DFT results

Calculations on chlorine incorporated in place of oxygen in a low-density amorphous InGaZnO$_4$ network (mass density 4.75 g/cm³) (O site with d(O–Ga) = 1.81 Å and d(O–In) = 2.05, 2.21 Å in the defect-free cell) with HISS (remark: a learned potential made the glass; not checked against measurements; one site in one model; may include the glass's own relaxation; the ion has left its site, so it's more like an interstitial near a neutral vacancy) yield a (1+/1-) level's depth below the conduction band minimum of 0.47 eV.